Computed values

| crystal | space group | case | theory | remark | ΔE_sub [eV] |
|---|---|---|---|---|---|
| BeGePAs | Cc | C_P, 1 in 8 | rev-vdW-DF2 | doubtful: it includes the strain energy of another functional's geometry | 2.33 |
| Hf2PdGe2 | P4/mbm | As_Ge, 1 in 12 | PET-OMat-S (machine-learned potential) | - | 0.11 |
| Y4FeZn3 | P4/mmm | Ga substituting for Zn (14-fold site), 1 in 12 | DFT (PBEsol) | - | -0.64 |
| Ta3V2C5 | C2/m | Ge_C (next to 3 Ta and 3 V), 1 in 15 | r2SCAN meta-GGA | - | 3.07 |